Simulation summary

| Compound | Case | Method | Remark | Binding energy to a neighbouring Zr vacancy (positive if they attract) [eV] |
|---|---|---|---|---|
| Pt_Zr in a-Ru50Zr50 | mean over sites | PBEsol on r2SCAN geometries | not checked against measurements; a learned potential made the glass; only 1 site gave a value; sites were chosen for an easy hop of the host's atom | 0.05 |